First-principles data

At the DFT-r2SCAN level, ordered GaAs0.5Sb0.5 in Cm, #8 (+3% uniaxial strain parallel to [100]) shows a longest distance from Sb to its first shell of neighbours of 2.680 Å and a mean transverse strain of -0.520 %.

At the r²SCAN+D3(BJ) level, Sb4Se3 in Pnma, #62 (under 1 GPa pressure) shows a longest distance from Sb to its first shell of neighbours of 2.880 Å and a change in volume of -6.904 %.